First-principles data

aluminum arsenide (AlAs) / r2SCAN / enthalpy of formation -0.63 eV per atom [measured: formation enthalpy = -27.8 kcal/mol (298 K)]
NiPd4 (space group I4/mmm) / r2SCAN / enthalpy of formation -0.02 eV per atom
KHf2(AsO4)3 (space group R-3c) / r2SCAN / enthalpy of formation -2.31 eV per atom
Rb2Cd3SnP4 (space group Cm) / HSE06+D3 / enthalpy of formation -0.32 eV per atom
Sc4Ni3Ir (space group Pmmm) / r2SCAN / enthalpy of formation -0.64 eV per atom
rock-salt vanadium mononitride (space group Fm-3m), treated as non-magnetic / r2SCAN / enthalpy of formation -1.15 eV per atom [measured: VN (cubic, Fm-3m): formation enthalpy = -217 kJ/mol, or -1.12 eV/atom]
Cr8ZrTi7F48 (space group I4/mmm) / r2SCAN+U / enthalpy of formation -3.31 eV per atom
Sr3Ir (space group Cmcm) / vdW-DF-cx / enthalpy of formation -0.15 eV per atom
SrGeTeO6 (space group P312) / r2SCAN / enthalpy of formation -1.97 eV per atom
Be16SnGe15As32 (space group P-4) / r2SCANh / enthalpy of formation -0.26 eV per atom
Sr23Zr4TiO32 (space group Cmmm) / r2SCAN / enthalpy of formation -3.12 eV per atom
Ti18C15N (space group C2/m) / r2SCAN / enthalpy of formation -1.06 eV per atom
Ti2W2C3 (space group R-3m) / r2SCAN / enthalpy of formation -0.62 eV per atom
BaFe2O(PO4)2 (space group Pnma) / r2SCAN+U / enthalpy of formation -2.45 eV per atom
Sc3Ti5N8 (space group R-3m) / r2SCAN / enthalpy of formation -2.03 eV per atom
BaSr4O5 (space group R-3m) / r2SCAN / enthalpy of formation -2.92 eV per atom
ErNiP (space group P63/mmc) / r2SCAN / enthalpy of formation -1.35 eV per atom
Cu2SiSe3 (space group Imm2) / r2SCAN+rVV10 / enthalpy of formation -0.34 eV per atom
YAu2Al3 (space group C2/m) / r2SCAN / enthalpy of formation -0.69 eV per atom
Sr3CaAg4 (space group Pm) / r2SCAN / enthalpy of formation -0.29 eV per atom
Pa15MoN16 (space group Im-3m) / r2SCAN / enthalpy of formation -1.68 eV per atom
BaAg6Sn2 (space group R-3m) / r2SCAN+rVV10 / enthalpy of formation -0.09 eV per atom
TmAgSi (space group P-62m) / r2SCAN / enthalpy of formation -0.64 eV per atom
TaPd5 (space group Cmmm) / r2SCAN / enthalpy of formation -0.40 eV per atom